BAl3Sb4 (Pmm2), under 4.5 GPa | optB88-vdW | V/N: 24 Å³ per atom
Sr2BiTaO6 (Amm2), at 4.5 GPa | DFT (PBEsol) | V/N: 15 Å³ per atom
Li3Ni2NbO6 (C2/m) | PBE+U | V/N: 9 Å³ per atom
ordered PbSe0.6Te0.4 (C2/m), under biaxial strain of -1.6% in the (0001) plane | r2SCAN meta-GGA | V/N: 31 Å³ per atom
AuCu3-type Sn3Y | r2SCAN meta-GGA | V/N: 26 Å³ per atom
ordered W0.25Mo0.75Te2 (Imm2), under biaxial strain of -1% in the (010) plane | rev-vdW-DF2 | V/N: 25 Å³ per atom
MoTi2ZrN4 (R3m), under biaxial strain of +3.6% in the (10-10) plane | DFT (PBEsol) | V/N: 10 Å³ per atom
AlW2N (P6_3/mmc) | DFT (PBE) | V/N: 13 Å³ per atom
ordered AlP0.5Sb0.5 (R3m), under uniaxial strain of -2% in the [0001] direction | PET-MAD-S 1.6+D3(BJ) (machine-learned potential) | V/N: 24 Å³ per atom
ReNbS2Se2 (P3m1) | r2SCAN+rVV10 | V/N: 20 Å³ per atom
MoWGeSi3 (Pm), under biaxial strain of +1% in the (001) plane | DFT (PBEsol) | V/N: 14 Å³ per atom
magnesium tin nitride (Ima2) | MACE-MPA-0 (machine-learned potential) | V/N: 17 Å³ per atom